Computed values

DFT (r2SCAN) gives NiPt5 in #12 a mean Bader basin volume (Ni) of 10.1 Å³ and a mean Bader basin volume (Pt) of 15.7 Å³.
DFT (r2SCAN) predicts that Mn3Ru in #71 has a states at the Fermi level per eV per atom of its element (Mn 3d) of 0.32 and a states at the Fermi level per eV per atom of its element (Ru 4d) of 0.48.
r2SCAN+rVV10 gives SrCa2Zn2Si2 in R-3m an elastic constant (C11) of 123 GPa, an elastic constant (C12) of 17.6 GPa, an elastic constant (C13) of 14.7 GPa, an elastic constant (C33) of 57.0 GPa, an elastic constant (C44) of 14.7 GPa and an elastic constant (C14) of 4.5 GPa.
DFT (r2SCAN) predicts that ScIrSb in Pnma has a states at the Fermi level of 0.42 per eV per atom.
r2SCAN+rVV10 gives BiCuP2Se6 in #163 an electron mass (in the ab plane) of 0.16 m_e and an electron mass (along c) of 0.72 m_e.
r2SCAN+rVV10 predicts that C16H10CdN6S2 in #2 has a shear modulus of 10.7 GPa, a Young's modulus of 27.4 GPa, a Poisson ratio of 0.28, a density of 2.00 g/cm³, a hydrostatic bulk modulus of 15.7 GPa and a universal anisotropy index of 5.3.
r2SCAN+rVV10 gives C8H14N4O4S2Zn in #15 a distance to the next valence band of 0.00 eV.
DFT (r2SCAN) predicts that TaCoRuIn in F-43m has an electrons per atom (filled shells, In 5s) of 1.1, a band centre from the Fermi level (filled shells, In 5s) of -7.19 eV, an electrons per atom (filled shells, In 5p) of 2.5 and a band centre from the Fermi level (filled shells, In 5p) of -3.73 eV.
r2SCAN+rVV10 gives CaICl in Pnma a volume of 34.2 Å³ per atom.
DFT (r2SCAN) predicts that PdPt2Au8 in #12 has a reflectance (450 nm) of 54 %, a reflectance (550 nm) of 59 %, a reflectance (633 nm) of 62 % and a reflectance (650 nm) of 62 %.
DFT (r2SCAN) gives HfCr2Al5 in I4/mmm a mean Bader charge (Hf) of 0.72 e, a mean Bader charge (Cr) of -0.23 e and a mean Bader charge (Al) of -0.05 e.
DFT (r2SCAN) predicts that CaLaPd2In4 in #38 has a mean Bader basin volume (Ca) of 14.7 Å³, a mean Bader basin volume (La) of 23.5 Å³, a mean Bader basin volume (Pd) of 24.0 Å³ and a mean Bader basin volume (In) of 25.1 Å³.